1T-TiS$_2$ (P-3m1), +3.38% shear strain between [11-20] and [1-100] by r2SCAN+D3(BJ) → lowest q = 0 optical phonon frequency ν$_{opt}$ (minus sign if imaginary) 135.7 cm-1
PbCdSnS$_3$ (P3m1) by PBEsol (remark: without LO-TO splitting) → top zone-centre optical mode 242 cm-1
Mn2Hg2STe3 (R3m) by PBEsol → net magnetic moment μ 1.2 Bohr magnetons per atom
Mn2FeSi (P4/mmm), on the lattice of Mn2FeZn by PBEsol+DMFT → largest local d moment surviving at long times in the paramagnet 2.103 μB, largest instantaneous d-shell magnetic moment 2.453 μB
TaNb2Mn (Immm) by MACE-MPA-0 (machine-learned potential) → cell volume per atom 16 Å³/atom
MgLaAg$_2$Zn$_2$ (P-3m1) by r2SCAN → density ρ 6.744 g/cc, mean nearest-neighbour distance 2.791 angstrom, a-axis lattice constant 4.533 angstrom, c lattice constant 7.054 angstrom, ⟨d⟩ from the Ag site to its 10 NNs 2.973 angstrom
AgCaYF$_6$ (P3) by PBEsol → cell volume per atom 12 Å³/atom
Li$_2$Zn$_2$AsP (Cm), -1.2% uniaxial strain along [100] by HSE06 → calculated energy band gap 1.7 eV
CsTcF$_6$ (Fm-3m) by rVV10 → calculated energy band gap 0.0 eV
Ta$_2$CAs (R3m) by PBEsol → lowest q = 0 optical phonon frequency ν$_{opt}$ (minus sign if imaginary) 129.3 cm-1, ρ$_{ph}$(300 K) in the ab plane 21.40 μΩ-cm, c-axis resistivity due to electron-phonon scattering at 300 K 17.36 μΩ-cm, electron-phonon coupling constant λ 0.627, conduction-electron mean free path at 300 K 5.752 nm
Sc$_2$BiSbO$_8$ (Immm) by HSE06 → cell volume per atom 12 Å³/atom
Cu$_2$PbSTeSe (P2$_1$) by r2SCAN+SOC → N(E) within ~0.4 eV of E$_F$ 0.657 states/eV per atom
Mg$_2$La$_2$Ag$_2$SiGe$_3$ (C2) by r2SCAN+SOC → cell volume per atom 21 Å³/atom
CdZn4SSe4 (R3m) by MACE-MPA-0 (machine-learned potential) → lowest q = 0 optical phonon frequency ν$_{opt}$ (minus sign if imaginary) 29.31 cm-1
ordered Sn$_{0.375}$Si$_{0.125}$Ge$_{0.5}$ (Amm2) by PBEsol → N(E) within ~0.2 eV of E$_F$ 0.083 states/eV per atom
scheelite-type YVO$_4$, -2% uniaxial strain along [001] by PBEsol → calculated energy band gap 2.8 eV; vs observed: unstrained YVO4 (I41/amd): band gap = 3.8 eV